## amorphous In-Ga-O with In:Ga = 1:2, Ga atom (bonded to 4 O; 1.79 Å from the defect) at an O vacancy (charge +2; the missing O was bonded to 1 In and 2 Ga; nearest metals Ga at 1.8 Å, In at 2.1 Å, Ga at 2.6 Å, Ga at 3.2 Å and In at 3.3 Å)
r²SCAN results
remark: not checked against measurements; a learned potential made the glass; includes a lasting rearrangement of the glass; without the cell's charged background, about 0.2 eV higher per unit of positive charge; with the core hole its sign may differ
Ga 1s binding energy shift in the initial-state approximation, relative to the Ga mean in the pristine film: 0.20 eV
initial-state Ga 1s core-level binding energy shift relative to the same atom in the defect-free structure: 0.32 eV